scalar-relativistic r²SCAN predicts that a neutral Si atom interacting with a neutral Zn atom in vacuum (screened-to-unscreened ratio of the internuclear potential, for the lowest state found) (remark: not checked against measurements) has a screening function at an interatomic distance of 0.5 Å of 0.0677, a screening function at an interatomic distance of 0.6 Å of 0.0475, a screening function at an interatomic distance of 0.7 Å of 0.0322, a screening function at an interatomic distance of 0.8 Å of 0.0213, a screening function at an interatomic distance of 0.9 Å of 0.0144 and a screening function at an interatomic distance of 1 Å of 0.0101.